DFT results

Th2CoOsSi2 [Imm2] | r2SCAN meta-GGA | formation energy: -0.63 eV/atom
K₂PdP₂ [Cmcm] | r2SCAN meta-GGA | formation energy: -0.64 eV/atom